Computed values

r²SCAN predicts that nowackiite (Cu6Zn3As4S12) has a maximum TSM electromechanical coupling k² of 0.1 %, a thin-film piezo coefficient e31f (max.) of 0.12 C/m2 and a maximum piezoelectric energy-harvesting figure of merit (FOM) of 0.14 GPa. r²SCAN+rVV10 gives monoclinic BaAgBiSe3 (space group #11) (evaluated at temperature T = 300 K) a frequency below which phonons contribute 50% of κL in 100 nm grains of 29 cm⁻¹ and a frequency below which phonons contribute 90% of κL in 100 nm grains of 90 cm⁻¹. r²SCAN gives the 1s core orbital of nitrogen in tetragonal Cr3PdN (space group #115) (reference: TiN, in space group 225) a XPS binding energy referenced to EF of 396.69 eV, a core-electron binding energy shift (ΔCEBE) of -0.48 eV, an initial-state core-level shift of -0.54 eV and a final-state relaxation component of ΔBE of 0.06 eV. r²SCAN and r²SCAN+rVV10 predicts that rhombohedral P2TeS6 (space group #146) (remark: signs depend on the cell's orientation) has a clamped-ion electro-optic coefficient r33 of -3.23 pm/V, a clamped-ion electro-optic coefficient r22 of 2.00 pm/V, a clamped-ion electro-optic coefficient r41 of 0.00 pm/V, a clamped-ion electro-optic coefficient r51 of -0.06 pm/V, a clamped-ion electro-optic coefficient r11 of -0.12 pm/V and a clamped-ion electro-optic coefficient r13 of -0.04 pm/V. r²SCAN predicts that tetragonal DyRu2Si2 (space group #139) has an unscreened plasma energy ħω_pl of 4.7 eV, a root-mean-square Fermi velocity of 0.59 ×10⁶ m/s, an Allen–Dynes logarithmically averaged phonon energy of 20 meV, a coupling-weighted RMS phonon energy of 27 meV, a λ⟨ω²⟩ of 210 meV² and a median phonon energy weighted by α²F(ω)/ω of 17 meV. r²SCAN gives rhombohedral BiAlO3 (space group R3c) a maximum longitudinal piezoelectric stress coefficient of 5.97 C/m2, a maximum longitudinal piezoelectric strain constant of 70.1 pC/N, a largest shear piezoelectric strain coefficient of 138 pC/N, a hydrostatic charge coefficient dh (absolute value) of 26.8 pC/N, a longitudinal g_max of 84.9 mV m/N and a maximum thickness-mode electromechanical coupling coefficient k_t² of 35.6 %. r²SCAN gives cubic copper(III) oxide (space group #206) a one-dimensional rms displacement of Cu atoms at 298 K of 0.071 Å and a one-dimensional rms displacement of O atoms at 298 K of 0.083 Å. r²SCAN+SOC predicts that n-type conduction in L21 Ru2NbAl (remark: The undoped crystal's own electrons and holes change the coefficient by 10 μV/K or more up to 10²⁰ per cm³ at 300 K, up to 10²⁰ at 600 K and up to 10²⁰ at 900 K, and the second set's often at heavier doping and lower temperature too. Those values, of which some even have their sign reversed, hang on the overlap, and on giving electrons and holes the same relaxation time. HSE06 gives these bands a gap of 0.19 eV) has a max. power factor/τ (T = 300 K) of 4.1 ×10¹⁰ W/(m K² s), a max. power factor/τ (T = 600 K) of 13 ×10¹⁰ W/(m K² s) and a max. power factor/τ (T = 900 K) of 27 ×10¹⁰ W/(m K² s). r²SCAN predicts that orthorhombic ZnInAlO4 (space group #63) (evaluated at temperature T = 300 K) has a 50% quantile of the κL-weighted phonon frequency distribution of 66 cm⁻¹ and a 90% quantile of the κL-weighted phonon frequency distribution of 179 cm⁻¹. HSE06+SOC predicts that orthorhombic ordered Cd0.5Zn0.5O (space group #33) has a σ/τ at zero doping and T = 900 K of 0.00041 ×10¹⁸ per Ω m s. r²SCAN predicts that hexagonal Sm3CuSnS7 (space group #173) has a frequency of the highest polar LO mode of 394 cm⁻¹. r²SCAN gives Na2Ta4O11 (space group R-3c) (at 300 K) a median mean free path of heat-carrying phonons of 5.1 nm, a κ-weighted median phonon speed of 2.6 km s⁻¹ and a median heat-carrier lifetime of 2.2 ps. r²SCAN+U gives tetragonal MgFeAlO4 (space group #91) a one-dimensional rms displacement of Mg atoms at 0 K of 0.048 Å, a one-dimensional rms displacement of Fe atoms at 0 K of 0.038 Å, a one-dimensional rms displacement of Al atoms at 0 K of 0.043 Å and a one-dimensional rms displacement of O atoms at 0 K of 0.050 Å. r²SCAN gives orthorhombic Sc4As3S (space group #65) an unscreened plasma energy ħω_pl of 3.9 eV, a root-mean-square Fermi velocity of 0.70 ×10⁶ m/s, a N(EF) for both spins of 0.24 per eV per atom, an electron-phonon coupling parameter λep of 0.19, a transport electron-phonon coupling constant of 0.24 and a λtr-weighted median phonon energy of 28 meV. r²SCAN+SOC predicts that n-type conduction in cubic RhAsTe (space group #198) (remark: The undoped crystal's own electrons and holes change the coefficient by 10 μV/K or more up to 10¹⁸ per cm³ at 600 K and up to 10²⁰ at 900 K, and the second set's often at heavier doping and lower temperature too. Those values, of which some even have their sign reversed, hang on the gap, and on giving electrons and holes the same relaxation time. r2SCAN usually makes a gap too narrow. HSE06 gives these bands a gap of 0.96 eV) has a S at carrier concentration 1e+18 cm⁻³ and T = 600 K of -328 μV K⁻¹, a S at carrier concentration 1e+19 cm⁻³ and T = 600 K of -545 μV K⁻¹, a S at carrier concentration 1e+20 cm⁻³ and T = 600 K of -355 μV K⁻¹ and a S at carrier concentration 1e+21 cm⁻³ and T = 600 K of -166 μV K⁻¹. r²SCAN+U gives trigonal CaNi2F6 (space group #162) a vib. free energy (50 K) of 51 meV/atom, a vib. free energy (100 K) of 49 meV/atom, a vib. free energy (200 K) of 38 meV/atom, a vib. free energy (298 K) of 19 meV/atom, a vib. free energy (600 K) of -80 meV/atom and a vib. free energy (1000 K) of -269 meV/atom. r²SCAN predicts that rhombohedral calcium arsenate (space group #166) has an average electronic dielectric constant of 3.23. r²SCAN+U predicts that tetragonal FeVAsO6 (space group #102) (evaluated at temperature T = 600 K) has a phonon thermal conductivity in the a direction inside one 100 nm grain of 5.0 W/m·K, a b-axis lattice thermal conductivity of a single 100 nm grain of 5.0 W/m·K and a phonon thermal conductivity in the c direction inside one 100 nm grain of 5.4 W/m·K. r²SCAN+rVV10 gives tetragonal Ga2TeS4 (space group #87) (evaluated at temperature T = 600 K) a cubic-to-harmonic force ratio in percent at classical thermal displacements of 23, a % of heat-carrying phonon scattering from 4ph processes of 12 and a percentage of lattice thermal conductivity from wave-like tunnelling of 6. r²SCAN predicts that tetragonal Ca4AsNSe (space group #107) has a maximum TSM electromechanical coupling k² of 1.8 %, a thin-film piezo coefficient e31f (max.) of 0.51 C/m2 and a maximum piezoelectric energy-harvesting figure of merit (FOM) of 1.9 GPa. r²SCAN+SOC gives hole carriers in cubic cesium magnesium hexacyanoferrate(II) (space group #225) a S at carrier concentration 1e+18 cm⁻³ and T = 300 K of 756 μV K⁻¹, a S at carrier concentration 1e+19 cm⁻³ and T = 300 K of 558 μV K⁻¹, a S at carrier concentration 1e+20 cm⁻³ and T = 300 K of 360 μV K⁻¹ and a S at carrier concentration 1e+21 cm⁻³ and T = 300 K of 167 μV K⁻¹. r²SCAN+U gives monoclinic Mn3OF5 (space group #12) (evaluated at temperature T = 600 K) a 50% quantile of the κL-weighted phonon frequency distribution of 70 cm⁻¹ and a 90% quantile of the κL-weighted phonon frequency distribution of 195 cm⁻¹. r²SCAN+rVV10 predicts that K2SrCeSe4 (space group P2/m) has an average phonon frequency of the K atoms of 118 cm⁻¹, an average phonon frequency of the Sr atoms of 122 cm⁻¹, an average phonon frequency of the Ce atoms of 123 cm⁻¹ and an average phonon frequency of the Se atoms of 120 cm⁻¹. r²SCAN predicts that tetragonal germanium ditelluride (space group #122) (remark: signs depend on the cell's orientation) has a second-order NLO tensor element d14 of 278 pm/V. r²SCAN+U gives YFeTeO6 (space group P-31c) (at 300 K) a phonon thermal conductivity in the a direction inside one 100 nm grain of 6.2 W/m·K, a b-axis lattice thermal conductivity of a single 100 nm grain of 6.2 W/m·K and a phonon thermal conductivity in the c direction inside one 100 nm grain of 5.3 W/m·K. r²SCAN+rVV10 gives tetragonal In2TeSe2 (space group #109) (evaluated at temperature T = 300 K) a phononic part of the thermal conductivity of 1.3 W/m·K, an isotopically pure κph of 1.3 W/m·K, a lattice thermal conductivity including grain-boundary scattering (100 nm grains) of 0.79 W/m·K, a lattice component of thermal diffusivity of 1.1 mm²/s, an isochoric heat capacity per unit volume of 1.18 MJ/(m³ K) and an anharmonic phonon line width in % of frequency (heat-capacity-weighted average) of 2.0. r²SCAN+U predicts that tetragonal Cs2MnF5 (space group #123) has a NN Mn–F separation of 1.87 Å and a NN Cs–F separation of 3.13 Å. r²SCAN+rVV10 gives Sr3Al2As4 (space group C2/c) (at 600 K) a lattice thermal conductivity along the a axis of 1.1 W/m·K, a κph ∥ b of 1.2 W/m·K and a κL,c of 0.92 W/m·K. r²SCAN predicts that tetragonal Cd2OS (space group #122) has a position of the strongest infrared absorption band of 245 cm⁻¹, an IR intensity of the most intense mode of 689 km/mol, a total integrated IR intensity of 1909 km/mol and a frequency of the highest polar LO mode of 447 cm⁻¹. r²SCAN predicts that M'-type terbium tantalate (evaluated at temperature T = 600 K) has a frequency below which phonons contribute 50% of κL in 100 nm grains of 84 cm⁻¹ and a frequency below which phonons contribute 90% of κL in 100 nm grains of 435 cm⁻¹. r²SCAN gives tetragonal La3Nb2N6 (space group #139) a heat of formation of -1.56 eV/atom. r²SCAN gives monoclinic vanadium dioxyfluoride (space group #9) (remark: signs depend on the cell's orientation) a clamped-ion electro-optic coefficient r33 of 6.40 pm/V, a clamped-ion electro-optic coefficient r31 of -0.70 pm/V, a clamped-ion electro-optic coefficient r53 of 0.23 pm/V, a clamped-ion electro-optic coefficient r51 of 2.03 pm/V, a clamped-ion electro-optic coefficient r23 of 2.20 pm/V and a clamped-ion electro-optic coefficient r42 of 2.17 pm/V.